First-principles data

r2SCAN run on Y2Ni3Si6 (P-3m1, No. 164) finished: bulk modulus B = 133 GPa
r2SCAN+D4 run on orthorhombic SiS2 (Ibam) finished: bulk modulus B = 16 GPa